{"formula": "Ta4Te3S5", "sg": "Pm", "xc": "DFT-LDA", "remark": "doubtful: it includes the strain energy of another functional's geometry", "energy of mixing from TaS2 and TaTe2 in the R3m structure [meV/atom]": 0.947}